Simulation summary

| crystal | space group | theory | remark | heat of formation [eV/atom] | experiment |
|---|---|---|---|---|---|
| ScGaAl$_2$N$_4$ | P3m1 | SCAN | - | -1.41 | - |
| Ti$_2$Ru$_3$ | I4/mmm | r2SCAN-L | doubtful: it includes the strain energy of another functional's geometry | -0.48 | - |
| Hf$_3$NbRh$_2$ | P4/mmm | PET-MAD-S 1.6 (machine-learned potential) | - | -0.61 | - |
| LaCoIn5 | P4/mmm | r2SCAN meta-GGA | - | -0.33 | - |
| Mg$_6$SeO$_5$ | P31m | BLYP | - | -2.60 | - |
| TiRuRh$_2$ | P4/mmm | DFT (PBEsol) | - | -0.48 | - |
| Rb3K3Hg3TeSe2 | Imm2 | DFT (PBEsol) | - | -0.73 | - |
| In$_2$HfBr$_6$ | C2/m | GAM | - | -1.12 | - |
| Ti$_4$Mo | I4/m | HSE06 hybrid DFT | - | -0.01 | - |
| BeS | P42/mnm | TM | - | -1.05 | BeS (sphalerite, F-43m): formation enthalpy -56.1 kcal/mol (powder) |
| Ag2CdSiSe3Te | Cm | HSE06 hybrid DFT | - | -0.42 | - |
| LiCuS | P63/mmc | RPA@r2SCAN | - | -0.87 | - |
| Ba$_4$Si$_3$O$_{10}$ | I4/mmm | DFT-LDA | doubtful: it includes the strain energy of another functional's geometry | -3.08 | - |
| TiTa3Nb2N6 | R32 | BEEF-vdW | - | -1.12 | - |
| ordered FeSi$_{0.5}$Ge$_{0.5}$ | P4/mmm | DFT (PBEsol) | - | -0.34 | - |
| LiMgPdSn-type VFeCoSi | - | DFT-LDA | - | -0.56 | - |